Computed values

Within DFT (PBEsol), hcp Ru Σ7 (0001) twist grain boundary containing Co (1.33 nm² per solute atom) (remark: the same calculation in r2SCAN missed its lab check) is found to have a min E_seg vs. substitutional solute in bulk Ru (E_seg < 0: segregation favored) of -0.19 eV.